{"formula": "TiPt2Cd intermetallic", "sg": "P4/mmm, tetragonal", "xc": "r²SCAN", "theoretical bandgap [eV]": 0.00}
{"formula": "WGa3", "sg": "Immm", "xc": "r²SCAN", "theoretical bandgap [eV]": 0.00}